- MoRh4Pt4 in I4/mmm: DFT (r2SCAN) EFG Vzz (Pt) -3.28 ×10²¹ V/m², ηQ(Pt) 0.49
- monoclinic CoIrS4 in P21/c, no. 14, recoil-free γ-ray resonance absorption by iridium-193: DFT (r2SCAN) quadrupole splitting (QS) at the Ir site -1.04 mm/s, EFG Vzz (Ir) -6.48 ×10²¹ V/m², ηQ(Ir) 0.46
- rhombohedral TiP2Se6 in R3, no. 146: r2SCAN+rVV10 square root of the per-axis mean-square displacement (MSD) of Ti at 0 K 0.046 Å, square root of the per-axis mean-square displacement (MSD) of P at 0 K 0.047 Å, square root of the per-axis mean-square displacement (MSD) of Se at 0 K 0.046 Å
- tetragonal Ta3Nb2Au in P4/mmm, no. 123: DFT (r2SCAN) abs(CQ) for Au 227 MHz, highest Au NQR frequency 114 MHz
- amorphous nickel-yttrium (77 at.% Ni and 23 at.% Y): DFT (r2SCAN) (remark: a learned potential made the glass; the density missed its lab check) mean coordination by solid-angle shells 11.547, mean bond length by solid-angle shells 2.693 Å
- SrNiO3 in Pm-3m: r2SCAN+U square root of the per-axis mean-square displacement (MSD) of Sr at 0 K 0.040 Å, square root of the per-axis mean-square displacement (MSD) of Ni at 0 K 0.037 Å, square root of the per-axis mean-square displacement (MSD) of O at 0 K 0.070 Å
- c-silicon, F_i-H_i complex: hybrid DFT (HSE06) (remark: shallow levels aren't counted) only stable charge state 0 e
- GaSe/Bi2Te3 heterobilayer: r2SCAN+rVV10 with HSE06 band edges conduction band offset ΔEc (positive if lower in the bottom layer) 1.758 eV
- orthorhombic copper germanide, V_Ge⁰, under germanium-rich conditions: DFT (r2SCAN) (remark: ends as Cu on Ge's site, 4.5 Å from a vacancy of Cu) energy of formation 0.41 eV
- triclinic RbAuBr6 in P-1, no. 2: r2SCAN+rVV10 EFG Vzz (Au) -5.76 ×10²¹ V/m², ηQ(Au) 0.97
- buckhornite (Pb2BiAuTe2S3): r2SCAN+rVV10 EFG Vzz (Au) 29.5 ×10²¹ V/m², ηQ(Au) 0.37, abs(CQ) for Au 390 MHz, highest Au NQR frequency 200 MHz
- tetragonal Tl2CuAuSe4 in I-4, no. 82: r2SCAN+rVV10 EFG Vzz (Au) -2.38 ×10²¹ V/m², ηQ(Au) 0.00